Simulation summary

With PBEsol+DMFT, we obtain for MgTl2CoF6 (Fm-3m) a largest lasting moment of a d shell in the paramagnet of 2.931 μB and a largest instantaneous moment of a d shell of 2.943 μB.
Calculations on the point defect Ru_In in In₂CdO₄ (I4₁/amd) (1/8 substitution) with PBEsol+DMFT yield a largest lasting moment of a d shell in the paramagnet of 0.948 μB and a largest instantaneous moment of a d shell of 1.357 μB.
Calculations on alpha-V₂O₅ (Pmmn) with PBEsol+DMFT yield a largest lasting moment of a d shell in the paramagnet of 0.012 μB and a largest instantaneous moment of a d shell of 1.462 μB.
Calculations on the (110) surface of MoFe4 (I4/m) (4.5 Å film) with PBEsol+DMFT yield a largest lasting moment of a d shell in the paramagnet of 2.312 μB and a largest instantaneous moment of a d shell of 2.629 μB.
Calculations on VTa₂N₃ (P6̄m2) with PBEsol+DMFT yield a largest lasting moment of a d shell in the paramagnet of 0.053 μB and a largest instantaneous moment of a d shell of 1.684 μB.
Calculations on VTiO₄ (I4₁md) with PBEsol+DMFT yield a largest lasting moment of a d shell in the paramagnet of 0.785 μB, a largest instantaneous moment of a d shell of 1.573 μB and a mass enhancement of the quasiparticles of 2.335.
With PBEsol+DMFT, we obtain for fcc Co(111) surface (slab thickness = 8.0 Å) a largest lasting moment of a d shell in the paramagnet of 0.916 μB, a largest instantaneous moment of a d shell of 1.665 μB and a mass enhancement of the quasiparticles of 2.348.
With PBEsol+DMFT, we obtain for Zn₂MnO₃ (Cc) a largest lasting moment of a d shell in the paramagnet of 4.814 μB and a largest instantaneous moment of a d shell of 4.833 μB.
Calculations on a slab model of the (110) surface of AlNiP (ca. 12 Å thick, in the ordered crystal's own setting, outermost Al sites occupied by In) with PBEsol+DMFT yield a largest lasting moment of a d shell in the paramagnet of 0.087 μB, a largest instantaneous moment of a d shell of 0.975 μB and a mass enhancement of the quasiparticles of 1.131.
With PBEsol+DMFT, we obtain for the point defect Bi_V in a sheet of VHfS₂Se₂ (1/6 substitution) a largest lasting moment of a d shell in the paramagnet of 1.150 μB and a largest instantaneous moment of a d shell of 1.988 μB.
Calculations on TlPd₂Pt (P4/mmm) with PBEsol+DMFT yield a largest lasting moment of a d shell in the paramagnet of 0.036 μB, a largest instantaneous moment of a d shell of 0.713 μB and a mass enhancement of the quasiparticles of 1.036.
With PBEsol+DMFT, we obtain for a neutral Ba vacancy in BaCuO2 (P4/mmm) (32-atom cell) a largest lasting moment of a d shell in the paramagnet of 0.231 μB and a largest instantaneous moment of a d shell of 0.803 μB.
Calculations on the point defect Ni_Cr (site 1 of 3) in Cr₅TlSe₈ (P1̄) (1/10 substitution) with PBEsol+DMFT yield a largest lasting moment of a d shell in the paramagnet of 3.223 μB and a largest instantaneous moment of a d shell of 3.438 μB.
With PBEsol+DMFT, we obtain for the point defect Sc_Mg in VMgI₄ (R3̄m) (1/4 substitution) a largest lasting moment of a d shell in the paramagnet of 3.015 μB and a largest instantaneous moment of a d shell of 3.101 μB.
With PBEsol+DMFT, we obtain for a 2D slab of Sn₂VSe₆ (R3̄) (2 layers thick) (remark: not the ground state) a largest lasting moment of a d shell in the paramagnet of 0.408 μB, a largest instantaneous moment of a d shell of 1.874 μB and a mass enhancement of the quasiparticles of 1.279.
With PBEsol+DMFT, we obtain for CuSnO2 (P4mm) a largest lasting moment of a d shell in the paramagnet of 0.806 μB and a largest instantaneous moment of a d shell of 0.923 μB.
Calculations on the point defect Co_Ge in hexagonal GeSb₄Te₇ (1/4 substitution) with PBEsol+DMFT yield a largest lasting moment of a d shell in the paramagnet of 1.722 μB and a largest instantaneous moment of a d shell of 1.852 μB.
With PBEsol+DMFT, we obtain for Rh₃CoNb₄ (Fmm2) a largest lasting moment of a d shell in the paramagnet of 0.319 μB, a largest instantaneous moment of a d shell of 1.745 μB and a mass enhancement of the quasiparticles of 1.229.
Calculations on VMoW₂O₈(010) surface (Cmm2) (slab thickness = 10.2 Å) with PBEsol+DMFT yield a largest lasting moment of a d shell in the paramagnet of 2.086 μB and a largest instantaneous moment of a d shell of 2.483 μB.
Calculations on the point defect Ga_Al (next to 6 Al, 3 Co, 4 Ir and 1 Rh) in Al₄CoRhIr₂ (R3̄m) (1/16 substitution) with PBEsol+DMFT yield a largest lasting moment of a d shell in the paramagnet of 0.331 μB and a largest instantaneous moment of a d shell of 1.374 μB.
With PBEsol+DMFT, we obtain for the point defect V_Fe⁰ in AlFeF₆ (P3̄1c) (supercell of 48 atoms) a largest lasting moment of a d shell in the paramagnet of 4.803 μB and a largest instantaneous moment of a d shell of 4.822 μB.
Calculations on PdNi (P3m1) with PBEsol+DMFT yield a largest lasting moment of a d shell in the paramagnet of 0.581 μB, a largest instantaneous moment of a d shell of 1.063 μB and a mass enhancement of the quasiparticles of 2.675.
With PBEsol+DMFT, we obtain for Ni₃Cr₃Ca₂SrP₆ (F222) a largest lasting moment of a d shell in the paramagnet of 0.693 μB, a largest instantaneous moment of a d shell of 2.083 μB and a mass enhancement of the quasiparticles of 1.484.
With PBEsol+DMFT, we obtain for a slab model of the (001) surface of VScSb (ca. 13 Å thick, in the ordered crystal's own setting, outermost Sc sites occupied by Hf) a largest lasting moment of a d shell in the paramagnet of 0.822 μB, a largest instantaneous moment of a d shell of 2.152 μB and a mass enhancement of the quasiparticles of 1.480.
With PBEsol+DMFT, we obtain for the point defect Zn_Bi in CuBi₂O₄ (P4/ncc) (1/8 substitution) (remark: not the ground state) a largest lasting moment of a d shell in the paramagnet of 0.795 μB and a largest instantaneous moment of a d shell of 0.924 μB.
Calculations on the point defect V_N⁰ in PbNiK₂N₆O₁₂ (Fm3̄) (supercell of 44 atoms) with PBEsol+DMFT yield a largest lasting moment of a d shell in the paramagnet of 1.645 μB and a largest instantaneous moment of a d shell of 1.766 μB.
Calculations on a neutral H interstitial in TaMn2S6 (C2/m) (27-atom cell) with PBEsol+DMFT yield a largest lasting moment of a d shell in the paramagnet of 2.774 μB and a largest instantaneous moment of a d shell of 3.080 μB.
With PBEsol+DMFT, we obtain for the point defect Ni_As⁰ in NiCa₆As₂ (P6̄2m) (supercell of 27 atoms) a largest lasting moment of a d shell in the paramagnet of 0.042 μB and a largest instantaneous moment of a d shell of 0.873 μB.
With PBEsol+DMFT, we obtain for the point defect V_Mg⁰ (site 2 of 4) in CuMg₇O₈ (P4/mmm) (supercell of 64 atoms) a largest lasting moment of a d shell in the paramagnet of 0.618 μB and a largest instantaneous moment of a d shell of 0.991 μB.
Calculations on Co₂P₂O₇ (P2₁/c) with PBEsol+DMFT (remark: not the ground state) yield a largest lasting moment of a d shell in the paramagnet of 2.913 μB and a largest instantaneous moment of a d shell of 2.929 μB.
With PBEsol+DMFT, we obtain for InZnAgTi(110) surface (P4mm) (slab thickness = 4.2 Å) a largest lasting moment of a d shell in the paramagnet of 0.744 μB, a largest instantaneous moment of a d shell of 1.834 μB and a mass enhancement of the quasiparticles of 1.675.
Calculations on the point defect V_F⁰ in Mn₂SrF₆ (P3̄1m) (supercell of 27 atoms) with PBEsol+DMFT yield a largest lasting moment of a d shell in the paramagnet of 4.920 μB and a largest instantaneous moment of a d shell of 4.928 μB.